First-principles data

Compound	Symmetry	Case	Method	Minimum waveguide pitch (two guides, λ = 1310 nm) [nm]
Sc4Sb4SeS11	P1	gap: HSE06, wavelength: 1310, height: 262	MPB, on r2SCAN with the gap of HSE06	1004
S24Sb9Sc7	#1	gap: HSE06, wavelength: 1310, height: 262	MPB, on r2SCAN with the gap of HSE06	964